Calculated properties

Compound & Symmetry & Case & Theory & Result \\
\hline
MgAl₂GeN₄ & Pmn2₁ & temperature: 300 & HSE06 & largest eigenvalue of the HSE06 κl tensor at room temperature 92.19 W/m-K; mean lattice contribution to the thermal conductivity at room temperature with all elements monoisotopic (Boltzmann equation, HSE06) 97.55 W/m-K; proportion of heat-carrying phonon scattering due to 4-phonon interactions at room temperature (Peierls-Boltzmann equation, HSE06 hybrid functional) 1.6 %; phonon mean free path at 50% cumulative lattice thermal conductivity at room temperature (BTE, HSE06) 358.0 nm; BTE-calculated a-axis lattice thermal conductivity κL at room temperature at the HSE06 level 92.19 W/m-K; κ_lat along the b axis at room temperature from the phonon Boltzmann equation in HSE06 84.43 W/m-K \\
CaAl₂O₄ & P2₁/m & - & HSE06 & largest eigenvalue of the HSE06 κl tensor at room temperature 20.89 W/m-K \\